Calculated properties

Si(100)-(2×1), with one H on each dimer atom, I atom (in H2ISi; bonded to Si) of the adsorbed product of the step Si-H* + SiH2I2 → Si-SiH2I* + HI, coverage 0.85 per nm²; PBEsol ΔSCF on r²SCAN+rVV10 geometries (remark: its lab check passed, but had no case like this; the product may have lower forms); core-level I 3d5/2 binding energy (from the vacuum level of the adsorbate-free surface, calibrated to one measured line): 624.78 eV
the reaction CH2NC(CH2)N* → CH2CN* + CH2N* on Si-terminated NiSi2(111); harmonic transition-state theory on r²SCAN+rVV10//rev-vdW-DF2 (remark: the same calculation in rev-vdW-DF2 missed its lab check on barriers); log10 of the forward rate constant in s⁻¹ (200 °C): 6.2; log10 of the forward rate constant in s⁻¹ (300 °C): 7.7; log10 of the forward rate constant in s⁻¹ (400 °C): 8.7; log10 of the backward rate constant in s⁻¹ (300 °C, per site at unit coverages): 9.1
amorphous InGaZnO4, O atom (bonded to 2 In and 1 Ga; 2.68 Å from the defect) at an O vacancy (charge 0; the missing O was bonded to 1 In, 1 Ga and 1 Zn; nearest metals In at 1.6 Å, Ga at 1.6 Å, Zn at 2.7 Å, Zn at 3.1 Å and Ga at 3.4 Å); DFT-r2SCAN (remark: not checked against measurements; a learned potential made the glass; with the core hole its sign may differ); initial-state O 1s binding-energy shift (relative to its element's mean in the defect-free film): -0.56 eV; initial-state O 1s binding-energy shift (relative to the same atom without the defect): -0.14 eV
Ta2Se3 (space group P2_1/m), relaxed using the r2SCAN functional, b the shortest axis and c the longest; r²SCAN + SOC + Boltzmann transport with a constant mean free path (remark: not checked against measurements); transverse orbital magnetoresistance Δρ/ρ (averaged over three axes, with field times mean free path at 100 T nm): 2.6 %; transverse orbital magnetoresistance Δρ/ρ (averaged over three axes, with field times mean free path at 1000 T nm): 89 %; longitudinal orbital magnetoresistance Δρ/ρ (averaged over three axes, with field times mean free path at 100 T nm): 1.4 %; longitudinal orbital magnetoresistance Δρ/ρ (averaged over three axes, with field times mean free path at 1000 T nm): 35 %
isolated neutral Na–Rh atom pair, ΔE = E_pair − ΣE_atom, lowest electronic state identified; scalar-relativistic LDA (remark: not checked against measurements); interaction energy (1.8 Å apart): 0.857 eV; interaction energy (2 Å apart): -0.576 eV; interaction energy (2.2 Å apart): -1.508 eV; interaction energy (2.4 Å apart): -1.899 eV
monocation [YCl(OH)(H2O)6]⁺ in water solution, spin singlet, dodecahedral coordination; B3LYP-D4/C-PCM with no outer waters; O-H bond length of the most positive H: 0.970 Å; zero-point energy: 411.1 kJ/mol; coordination number of Y: 8
the reaction CH2CH* → C2H2* + H* on Ni/Si-terminated NiSi(010) (axes b < a < c); harmonic transition-state theory on RPBE//rev-vdW-DF2; log10 of the forward rate constant in s⁻¹ (200 °C): 5.9; log10 of the forward rate constant in s⁻¹ (300 °C): 7.1; log10 of the forward rate constant in s⁻¹ (400 °C): 8.0; log10 of the backward rate constant in s⁻¹ (300 °C, per site at unit coverages): 6.2
elementary step CHC* + O* → C2* + OH* on Co(0001); RPBE//rev-vdW-DF2 (remark: not checked against measurements); reaction energy (each species adsorbed separately): 0.77 eV
SiMe3(NHSiMe3) adsorbed on Ge(100)-(2×1), with one Cl on each dimer atom, not dissociated, surface concentration 0.78E14 cm-2; r²SCAN+rVV10; deformation energy of the surface: 0.00 eV; deformation energy of the adsorbate: 0.01 eV; interaction energy of the deformed adsorbate and surface: -0.49 eV; nonlocal dispersion term of the adsorption energy: -0.37 eV
monoclinic HfO2 (P21/c) alloyed with Si at 3.12% of the metal sites, σ = 0, single SQS configuration, Hf31SiO64; DFT-HSE06; mean static permittivity (at fixed strain): 16.8; lowest principal static permittivity (at fixed strain): 14.3; middle principal static permittivity (at fixed strain): 17.1; highest principal static permittivity (at fixed strain): 19.1
bare, unpassivated (111) Cu2O, surface Cu atom (bonded to O, and to Cl of the adsorbate; 0.7 Å below the adsorbate-free surface's top heavy atom; one of 3 alike) beside the adsorbed product of the step HfCl4 → HfCl3* + Cl*, coverage = 0.81/nm2; r²SCAN ΔSCF on r²SCAN+rVV10 geometries (remark: its lab check passed, but had no case like this; another termination may be more stable; the surface is metastable, as it has a lower form; the product may have lower forms; less sure, as electrons probably drifted into a level that the hole pulls down; less sure for a transition metal in a compound); core-level Cu 2p3/2 binding-energy shift (relative to the substrate's own line): -0.09 eV; final-state (screening) part of the Cu 2p3/2 shift (relative to the substrate's own line): 0.20 eV
clean (0001) surface of ruthenium, reaction HfCp(NMe2)3 → Hf(C5H5)(NMe2)2* + NMe2* (HfCp(NMe2)3 = (cyclopentadienyl)tris(dimethylamido)hafnium) at a full inhibitor layer of bis(dimethylamino)dimethylsilane (bound by SiMe2(NMe2)2 → SiC6H17N2* + ½ H2; 1.9 per nm²), 1.57 nm² surface unit cell, gas-phase pressure of 10 Pa; transition-state theory on optB88-vdW//r²SCAN+rVV10 (remark: not checked against measurements; a product has no bond to the surface, and might desorb; an unconfirmed saddle; the inhibitors move aside, over an unknown barrier; the product can fall back, so it assumes a further step that takes 1 s; with estimated vibrations); log10 of the net rate per site in s⁻¹, ignoring competing reactions (150 °C): -31.0; log10 of the net rate per site in s⁻¹, ignoring competing reactions (250 °C): -26.5; log10 of the net rate per site in s⁻¹, ignoring competing reactions (350 °C): -25.0
dissociative electron capture by gaseous PH(SiH3) to give P(SiH3) + H⁻; CCSD(T)//ωB97X-D3(BJ) (remark: not checked against measurements); thermochemical threshold energy at 0 K: 2.50 eV
bare cubic TaN(100), distorted, surface Ta atom (bonded to 5 N, and to Si of the adsorbate; 0.6 Å below the adsorbate-free surface's top heavy atom) beside reacted SiMe3Cl (split into C3H9Si (on Ta) and Cl (on Ta)), coverage 0.65 per nm²; PBEsol ΔSCF on r²SCAN+rVV10 geometries (remark: its lab check passed, but had no case like this; the thin slab distorts; the surface is metastable, as it has a lower form; the slab is probably too thin, so it may be 0.4 eV off; other products may be lower); core-level Ta 4f7/2 binding-energy shift (relative to the substrate's own line): -0.41 eV
SiHN(CH3)2* → N(CH3)2* + SiH* on Si-terminated PtSi(011) (lattice parameters b < a < c); RPBE//rev-vdW-DF2 (remark: not checked against measurements); reaction energy (each species adsorbed separately): -0.05 eV
gas-phase dissociation Si(NH2)(NMe2)3 → Si(NMe2)3 + NH2; B2GP-PLYP-D3(BJ)//ωB97X-D3(BJ) (remark: not checked against measurements); bond dissociation energy at 0 K: 4.68 eV
BaZrO3 (perovskite), (110) film at -2% biaxial strain, space group Imma, pseudocubic axes a ≤ b, single domain at 0 K and fixed strain; DFT-PBEsol (remark: not checked against measurements); permittivity between fields of ±1 MV/cm (normal to the film): 46.0; polarization induced by 1 MV/cm (normal to the film): 3.98 μC/cm²; energy density stored at 1 MV/cm (normal to the film): 1.98 J/cm³
ZrF4(100) in the β phase, reaction Zr(hfac)2* + 2 F* → Zr vacancy + ZrF2(hfac)2(g) at a top Zr atom (originally bonded to 6 F), 1.54 nm² supercell; HSE06-D3(BJ)//r²SCAN+rVV10 (remark: not checked against measurements; crowded by its periodic images); desorption energy of the etch product: 2.96 eV
amorphous In-Ga-Zn oxide (In:Ga:Zn = 4:2:3), In atom (bonded to 6 O at 2.12 to 2.38 Å), defect-free, quenched sample 2; r²SCAN with semicore states (remark: such values missed their lab check, which had only other elements; a learned potential made the glass; the sign means little, as η is near 1); quadrupole coupling C_Q of ¹¹⁵In: 187 MHz
W2N (ditungsten nitride) (space group I4_1/amd), r²SCAN geometry; DFT-r2SCAN (remark: the lattice has imaginary phonons at 295 K in one or more functionals); product ρλ of resistivity and mean free path (constant mean free path, along a): 8.14 ×10⁻¹⁶ Ω m²; product ρλ of resistivity and mean free path (constant mean free path, along c): 10.5 ×10⁻¹⁶ Ω m²; product ρλ of resistivity and mean free path (constant mean free path, from the conductivity's mean over directions): 8.80 ×10⁻¹⁶ Ω m²
gas-phase dissociation GaMe2(NC4H8)⁻ → GaMe2⁻ + NC4H8, ligand: pyrrolidino; ωB97M-V//ωB97X-D3(BJ) (remark: not checked against measurements; the ion is at best metastable); dissociation energy at 0 K: 2.18 eV
amorphous SiO2 surface bearing 4.1 OH groups per nm², reaction O-H* + Hf(NO3)4 → O-Hf(NO3)3* + HNO3 at a full inhibitor layer of (dimethylamino)trimethylsilane (bound by SiMe3(NMe2) + H* → SiC3H9* + C2H7N; 2.8 per nm²), less one molecule per cell,, surface cell area 1.45 nm²; ωB97M-V//r²SCAN+rVV10 (remark: not checked against measurements; one patch of a glass that a learned potential made; the slab has a lower form); transition-state energy (relative to the separated reactants): -0.69 eV; activation barrier (from the adsorbed state): 0.39 eV; shift of the transition-state energy by the inhibitor (inhibited less uninhibited surface, each at its best site): -0.13 eV; reaction energy (from the separated reactants to the adsorbed products): -0.75 eV; reaction energy (from the separated reactants to the separated products): 0.09 eV
reaction AlOI(g) → AlI(g) + O(g); CCSD(T)//ωB97X-D3(BJ) (remark: not checked against measurements); bond dissociation energy at 0 K: 4.45 eV
isolated Au atom on suspended single-layer h-BN with a V_B defect whose 3 nearest-neighbour atoms are replaced by O; RPBE on r²SCAN+rVV10 geometries (remark: the same calculation in r2SCAN+rVV10 missed its lab check); binding energy (at its deepest site, against the free atom, positive if bound): -0.17 eV; energy relative to the free atom (at the transition state for passing through): 3.60 eV; energy relative to an adatom on the pristine sheet (at its deepest site): -0.02 eV; energy relative to an adatom on the pristine sheet (at the transition state for passing through): 3.41 eV